Computed values

We ran HSE06 on K$_2$AuI$_2$Br$_3$ (P1, No. 1) and found that its energy of mixing from K2AuI5 and K2AuBr5 in the C2/m structure is -0.240 meV/atom.
When K2AuIBr4 (C2/m) is calculated with r2SCAN, the energy of mixing from K2AuI5 and K2AuBr5 in the C2/m structure is 6.347 meV/atom.